Calculated properties

hybrid DFT (HSE06) predicts that O₄TaY (I4₁/amd, No. 141) (remark: doubtful) has a reciprocal of the direction-averaged inverse hole effective mass of 4.877 m_0.
DFT (LDA) gives IrKSeTe (C2/m, No. 12) a reciprocal of the direction-averaged inverse hole effective mass of 0.936 m_0.
rMS-RPBEl predicts that Cs2Rb2Na8AsP3 (Fmm2) has a reciprocal of the direction-averaged inverse hole effective mass of 1.269 m_0.
TM predicts that HfO₈SiTi₂ (Imm2, No. 44) has a reciprocal of the direction-averaged inverse hole effective mass of 1.889 m_0.
DFT (PBEsol) predicts that Ga₂GeSe (I4̄2d, No. 122) has a reciprocal of the direction-averaged inverse hole effective mass of 0.062 m_0, a VRH shear modulus G of 31.42 GPa, a polycrystalline Young's modulus (Hill) of 80.01 GPa, an elastic stiffness constant C11 of 86.04 GPa, an elastic stiffness constant C12 of 46.68 GPa and an elastic stiffness constant C13 of 43.47 GPa.
DFT (r2SCAN) gives Pb₃Se₂Sn₂Te₃ (C2/m, No. 12) a reciprocal of the direction-averaged inverse hole effective mass of 0.091 m_0.
DFT (r2SCAN) gives CuNiO₇V₂ (Cc, No. 9) (remark: doubtful) a reciprocal of the direction-averaged inverse hole effective mass of 2.104 m_0.
rev-vdW-DF2 predicts that Cd₂Hg₂S₅Zn (I4̄m2, No. 119) has a reciprocal of the direction-averaged inverse hole effective mass of 0.142 m_0.
DFT (r2SCAN) predicts that HfZr3O8 (P422) (remark: doubtful) has a reciprocal of the direction-averaged inverse hole effective mass of 1.407 m_0.
r2SCAN+D3(BJ) predicts that a nanosheet of ordered MoS₀.₆Se₁.₄ (Cm, No. 8) (thickness of 2 layers) has a reciprocal of the direction-averaged inverse hole effective mass of 1.249 m_0.
AM05 gives SrCaCu4O4 (I-4m2) a reciprocal of the direction-averaged inverse hole effective mass of 0.671 m_0.
DFT (PBEsol) predicts that Ag₂SrTe₂ (P3̄m1, No. 164) has a reciprocal of the direction-averaged inverse hole effective mass of 0.183 m_0.
DFT (PBEsol) predicts that GaInLi₂S₄ (I4̄, No. 82) has a reciprocal of the direction-averaged inverse hole effective mass of 0.639 m_0, a VRH shear modulus G of 18.59 GPa, a polycrystalline Young's modulus (Hill) of 48.77 GPa, an elastic stiffness constant C11 of 57.11 GPa, an elastic stiffness constant C12 of 30.97 GPa and an elastic stiffness constant C13 of 38.33 GPa.
DFT (PBEsol) gives O₆Pd₂SeTe (Cm, No. 8) (remark: doubtful) a reciprocal of the direction-averaged inverse hole effective mass of 2.248 m_0.
rVV10 predicts that PtSe₄Zr (C2/m, No. 12) (remark: doubtful: the gap is so narrow that the bands may be inverted) has a reciprocal of the direction-averaged inverse hole effective mass of 0.450 m_0.
mBEEF gives AsCdSbSi (I2₁2₁2₁, No. 24) a reciprocal of the direction-averaged inverse hole effective mass of 0.127 m_0 and a ΔH_mix relative to CdSiAs₂ (I4̄2d) and CdSiSb₂ (I4̄2d) of 26.24 meV/atom.